Calculated properties

Al3InSb2As2 (Cmm2) was studied in revPBE, where its theoretical bandgap equals 0.50 eV.